Simulation summary

tetragonal TiCaO<sub>3</sub>
functional: PBEsol, harmonic
lowest Γ-point optical phonon frequency (PBEsol, negative if imaginary): -105 1/cm
PBEsol maximum zone-center phonon frequency without the nonanalytic term: 828 1/cm
minimum phonon wavenumber over wave vectors that double the unit cell (DFT-PBEsol, negative when imaginary): -89 1/cm
most negative phonon frequency (PBEsol, 0 if no imaginary modes): -105 1/cm
upper edge of the PBEsol phonon spectrum: 830 1/cm

HfMgO<sub>3</sub> (R3c)
functional: PBEsol, harmonic
lowest Γ-point optical phonon frequency (PBEsol, negative if imaginary): 155 1/cm
PBEsol maximum zone-center phonon frequency without the nonanalytic term: 749 1/cm
minimum phonon wavenumber over wave vectors that double the unit cell (DFT-PBEsol, negative when imaginary): 93 1/cm
most negative phonon frequency (PBEsol, 0 if no imaginary modes): 0 1/cm
upper edge of the PBEsol phonon spectrum: 749 1/cm
PBEsol mean phonon frequency ⟨ω⟩: 358 1/cm

Ni<sub>2</sub>MgLiH<sub>6</sub> (Fm-3m)
functional: PBEsol, harmonic
lowest Γ-point optical phonon frequency (PBEsol, negative if imaginary): 182 1/cm
PBEsol maximum zone-center phonon frequency without the nonanalytic term: 1838 1/cm
minimum phonon wavenumber over wave vectors that double the unit cell (DFT-PBEsol, negative when imaginary): 124 1/cm
most negative phonon frequency (PBEsol, 0 if no imaginary modes): 0 1/cm
upper edge of the PBEsol phonon spectrum: 1838 1/cm
PBEsol mean phonon frequency ⟨ω⟩: 657 1/cm

Ba<sub>3</sub>SnO<sub>6</sub> (Cmmm)
functional: PBEsol, harmonic
lowest Γ-point optical phonon frequency (PBEsol, negative if imaginary): -31 1/cm
PBEsol maximum zone-center phonon frequency without the nonanalytic term: 989 1/cm
minimum phonon wavenumber over wave vectors that double the unit cell (DFT-PBEsol, negative when imaginary): -47 1/cm
most negative phonon frequency (PBEsol, 0 if no imaginary modes): -47 1/cm
upper edge of the PBEsol phonon spectrum: 1000 1/cm